DFT results

titanium nitride (TiN)
functional: AM05
N(E) within ~0.4 eV of EF: 0.396 states/eV per atom